DFT results

PBEsol gives Cu3Ni in R-3m an atomic volume of 11 A^3/atom.
PBEsol predicts that Ca4CuAg3Co2O4S4 in C222 (remark: doubtful) has a magnetization M of 0.2 μB/atom.
PBEsol gives Ag4Pd3 in Immm an atomic volume of 16 A^3/atom.
r2SCAN gives CuMn2S4 in I41/amd a N(E) within ~0.4 eV of EF of 0.375 states/eV per atom, a spin polarisation near the Fermi level of 91.96 % and a maximum local spin moment of 3.649 μ_B.